Computed values

## BuPO3H2 adsorbed on amorphous Al2O3 with 7.2 OH per nm², 0.45 intact molecules per nm²
r2SCAN+rVV10 results
remark: one small patch, and a learned potential made the glass; the surface is metastable, as it has a lower form
shortest bond from adsorbate O to surface Al: 1.85 Å
shortest hydrogen bond (O-H···O, from the adsorbate's H to the acceptor): 1.42 Å
largest change in O-H bond length on adsorption: 0.115 Å
largest change in P-O bond length on adsorption: -0.067 Å